Q: What does DFT-HSE06 give for α′-FeCo (remark: without LO-TO splitting)?
A: The ω_max(Γ) is 276 1/cm.

Task: estimate the HSE03 result for Mn4BC (space group #97).
Answer: theoretical bandgap 0.00 eV

Q: What does DFT-PBEsol give for MgCaS2 (space group #123) (+1.2% biaxial strain in the (001) plane)?
A: The cell volume per atom is 20.5 Å³/atom.

Q: What does PET-OMat-S (machine-learned potential) give for AlCuRh2 (space group #123)?
A: The lowest zone-centre optic mode frequency (negative when imaginary) is 86.51 1/cm.